Computed values

* Sr2CuF6 [Pba2]: r²SCAN net magnetic moment 0.11 μB per atom
* lenaite (AgFeS2): r²SCAN net magnetic moment 0.00 μB per atom